Calculated properties

compound; symmetry; case; theory; average Hf 4f7/2 binding energy (core-hole method) [eV]; maximum Hf 4f7/2 BE difference between sites [eV]
ZnHf4Se8; F-43m; element: Hf; r²SCAN, with a core hole; 15.60; 0.00